Simulation summary

a-Ti$_{0.50}$Si$_{0.50}$/Si interface model 14 with B_Si in plane 2 (site 1, 4 Si in the first shell); r²SCAN (our DFT code, on VASP's structure); energy change on segregation from the bulk: -0.65 eV; ΔΦ$_{Bn}$: 0.158 eV